At the mBEEF level, Ti3S in R-3c shows a mean atomic volume of 16.9 Å3/atom. At the PET-MAD-S 1.6 (machine-learned potential) level, Na$_{5}$LiTePo$_{2}$ in Imm2, #44 shows a mean atomic volume of 32.0 Å3/atom. According to PBEsol, BaAu$_{2}$Si in Pmmn, #59 has a mean atomic volume of 24.3 Å3/atom. At the vdW-DF3-opt1 level, GeSi$_{3}$C$_{3}$Sn in Cm, #8 shows a mean atomic volume of 13.9 Å3/atom. At the PET-OMat-S (machine-learned potential) level, HfTaNbAu in I4/mmm shows a mean atomic volume of 18.9 Å3/atom. According to rev-vdW-DF2, RbAg$_{5}$ in P6/mmm, #191 has a mean atomic volume of 22.9 Å3/atom. According to LDA, LaTeF in P4/nmm has a mean atomic volume of 22.1 Å3/atom. At the MS1 level, Ga4PAsSb2 in Pmm2 shows a mean atomic volume of 25.3 Å3/atom.